Calculated properties

## aluminum vanadate (Cmcm)
r²SCAN results
remark: doubtful
electron band mass: 2.39 m0